According to r2SCAN+rVV10, the reaction O-H* + SnBr4 → O-SnBr3* + HBr (first ligand exchange) on hydroxylated wurtzite ZnO(0001), with 5.6 bridging OH per nm² (1.08 nm² cell) (remark: the polar slab has an unscreened field) has a Sn-O internuclear distance across the new bond in the optimized product structure of 1.90 angstrom.

At the r2SCAN+rVV10 level, the reaction O-Sn(iPr)(NMe2)2* + H2O → O-Sn(iPr)(NMe2)(OH)* + HNMe2 (co-reactant's ligand exchange; following O-H* + Sn(iPr)(NMe2)3 → O-Sn(iPr)(NMe2)2* + HNMe2; the grafted Sn is bonded to two O of the surface) on OH-terminated amorphous InGaZnO₄ (6.9 OH/nm²) (cell cross-section 1.16 nm² parallel to the surface) (remark: one patch of a glass that a learned potential made) shows a Sn-O internuclear distance across the new bond in the optimized product structure of 1.99 angstrom.

According to r2SCAN+rVV10, the reaction O-Sn(NMe2)3* + OH → O-Sn(NMe2)2(OH)* + NMe2 (ligand's substitution by a radical; following O-H* + Sn(NMe2)4 → O-Sn(NMe2)3* + HNMe2; the grafted Sn is bonded to one O of the surface) on α-cristobalite SiO₂(101) terminated by 4.9 non-geminal single silanol groups per nm² (cell cross-section 1.63 nm² parallel to the surface) has a Sn-O internuclear distance across the new bond in the optimized product structure of 1.96 angstrom.